cubic BN, C-on-N substitution neighboring a C-on-B substitution, charge +1, spin 1/2, about Cs symmetry, nucleus: N with 4 B at 1.53 to 1.58 Å, 2.65 Å from the atom with the most spin by PBEsol on HSE06 geometries -> isotropic hyperfine parameter A_iso of ¹⁴N 0.64 MHz, ¹⁴N anisotropic hyperfine constant b (A∥ = a + 2b) 1.79 MHz, ¹⁴N nuclear quadrupole coupling constant 0.39 MHz, local spin population from Voronoi analysis 0.027 electrons
bare monoclinic HfO2(001), O atom (in C6H15O3Si; bonded to C and Si, and to Hf of the surface; O-C 1.49 Å, O-Si 1.70 Å, O-surface Hf 2.26 Å) of reacted Si(OEt)4 (split into C6H15O3Si (on Hf and O) and C2H5O (on Hf)), coverage 0.95 per nm² by HSE06 ΔSCF on r²SCAN+rVV10 geometries (remark: its lab check passed, but had no case like this; the surface is metastable, as it has a lower form; other products may be lower) -> O 1s core ionization energy (relative to the vacuum level of the surface with no adsorbate, calibrated using one experimental peak) 539.47 eV, O 1s binding energy shift relative to the substrate peak 3.42 eV
reaction CH3CHC* → CH2CHC* + H* on Al-terminated D023-ZrAl3(110) by harmonic transition-state theory on RPBE//rev-vdW-DF2 -> log10 of the rate constant of the forward reaction in s⁻¹ at 200 °C 0.8, log10 of the rate constant of the forward reaction in s⁻¹ at 300 °C 2.9, log10 of the rate constant of the forward reaction in s⁻¹ at 400 °C 4.4, log10 of the reverse rate constant in s⁻¹ at 300 °C, per site at unit coverages 4.1
slab of Ge(110) whose top-layer atoms are each capped with one H, etch step (*Ge)(*GeH)2Ge(OH) + H2O(g) → (*GeH)2Ge(OH)2 + *GeH (H2O breaking the Ge-Ge back bond), 1.36 nm² supercell by HSE06-D3(BJ)//r²SCAN+rVV10 with a ωB97M-V cluster correction (remark: not checked against measurements) -> E_ads of the reactant (negative if bound) -0.35 eV, reaction energy from separated reactants to product 0.35 eV